Computed values

We ran RPBE//rev-vdW-DF2 on the elementary step MoO2Cl2* + * → MoO2Cl* + Cl* on tetragonal MoSi2(112) with Si termination and found that its activation energy (Ea) relative to the adsorbed reactant state is 0.19 eV and its transition-state energy referenced to the vapour-phase reactant is -1.20 eV.
We ran r2SCAN+rVV10//rev-vdW-DF2 on scission of surface-bound CH3CH(CH)NCH into surface-bound CH3CHCH and HCN on the Al/Co termination of CoAl(110) (remark: the same calculation in rev-vdW-DF2 missed its lab check; the slab's lower magnetic state isn't used) and found that its activation energy (Ea) relative to the adsorbed reactant state is 0.41 eV.
When the reaction SiH2CH3* → CH3* + SiH2* on Si-terminated TaSi2(10-12) is calculated with rev-vdW-DF2 (remark: this method missed its lab check), the activation energy (Ea) relative to the adsorbed reactant state is 1.06 eV.
We ran optB88-vdW//rev-vdW-DF2 on AlCl3(ads) → AlCl2(ads) + Cl(ads) on the Rh(211) surface (remark: the same calculation in rev-vdW-DF2 missed its lab check; it probably has a faster way to split) and found that its activation energy (Ea) relative to the adsorbed reactant state is 0.02 eV and its transition-state energy referenced to the vapour-phase reactant is -2.92 eV.
When the reaction Ru(PhEt)(chd)* → Ru(chd)* + PhEt* on Ru(0001) precovered with 7.5 NH per nm² (1.59 nm² cell, PhEt: ethylbenzene, chd: 1,3-cyclohexadiene) is calculated with RPBE//rev-vdW-DF2 (remark: DFT didn't follow the whole path; the reactant is unbound in this method, so this means little), the activation energy (Ea) relative to the adsorbed reactant state is 2.21 eV.
When the reaction Si(CH3)3(OH)* → Si(CH3)3* + OH* on Mo(110) is calculated with optB88-vdW//rev-vdW-DF2 (remark: the same calculation in rev-vdW-DF2 missed its lab check), the activation energy (Ea) relative to the adsorbed reactant state is 0.62 eV and the transition-state energy referenced to the vapour-phase reactant is -0.47 eV.
We ran r2SCAN+rVV10//rev-vdW-DF2 on the reaction SiHI2* → SiI2* + H* on Si-terminated C54-TiSi2(111) (remark: the same calculation in rev-vdW-DF2 missed its lab check) and found that its activation energy (Ea) relative to the adsorbed reactant state is 0.32 eV.
When formation of cyclo[CH(SiCl2)CHCHCHCH]* and Cl* from cyclo[CH(SiCl3)CHCHCHCH]* on the NiSi(111) facet with Ni/Si termination is calculated with RPBE//rev-vdW-DF2, the activation energy (Ea) relative to the adsorbed reactant state is 1.30 eV and the transition-state energy referenced to the vapour-phase reactant is 0.74 eV.
We ran r2SCAN+rVV10//rev-vdW-DF2 on CH2OH* dissociation to HCHO* + H* on the IrAl(110) surface exposing both Al and Ir (remark: the same calculation in rev-vdW-DF2 missed its lab check) and found that its activation energy (Ea) relative to the adsorbed reactant state is 0.50 eV.
We ran rev-vdW-DF2 on the elementary step Ti(CH3NCH2)* → Ti* + CH3NCH2* on the N/Ti-terminated TiN(100) slab (remark: this method missed its lab check) and found that its activation energy (Ea) relative to the adsorbed reactant state is 2.00 eV.
We ran r2SCAN+rVV10//rev-vdW-DF2 on MoO2(NH3)Cl(ad) → MoO2(NH2)Cl(ad) + H(ad) on β-Mo2N(001) (Mo/N-terminated) (remark: the same calculation in rev-vdW-DF2 missed its lab check) and found that its activation energy (Ea) relative to the adsorbed reactant state is 0.53 eV.
When CH2CCHCCH2* ⟶ CH2CCHCCH* + H* at the Si-terminated (011) facet of PtSi (lattice constants b < a < c) is calculated with optB88-vdW//rev-vdW-DF2 (remark: the same calculation in rev-vdW-DF2 missed its lab check), the activation energy (Ea) relative to the adsorbed reactant state is 1.46 eV.
We ran RPBE//rev-vdW-DF2 on the reaction Ir(cyclo[CH2CHCHCHCHCH])(EtCp)* → Ir(EtCp)* + cyclo[CH2CHCHCHCHCH]* on Ir(111) and found that its activation energy (Ea) relative to the adsorbed reactant state is 0.55 eV.
When CH3NCH(ads) → CH3N(ads) + CH(ads) on CoSi2(111) with Si termination is calculated with RPBE//rev-vdW-DF2, the activation energy (Ea) relative to the adsorbed reactant state is 1.59 eV.
We ran r2SCAN+rVV10//rev-vdW-DF2 on the dissociation of C2H5* into C2H4* and H* on the Al-terminated θ-CuAl2(001) surface precovered with 10.9 O atoms/nm² (surface cell area 1.46 nm²) (remark: the same calculation in rev-vdW-DF2 missed its lab check on clean surfaces' barriers; the surface itself rearranges; an adsorbed state may be short-lived; the layer has a lower arrangement that the search missed; may include a further rebuilding of the surface) and found that its activation energy (Ea) relative to the adsorbed reactant state is 1.41 eV.
When the reaction Ru(tmm)(CO)3* → Ru(CH2C(CH)CH2)(CO)3* + H* on Al-terminated RuAl(100) precovered with 1.9 tmm per nm² (1.61 nm² cell, tmm: trimethylenemethane) is calculated with optB88-vdW//rev-vdW-DF2 (remark: the same calculation in rev-vdW-DF2 missed its lab check on clean surfaces' barriers), the activation energy (Ea) relative to the adsorbed reactant state is 1.19 eV and the ΔΔE_TS (covered − clean, each vs. gas phase) is -0.16 eV.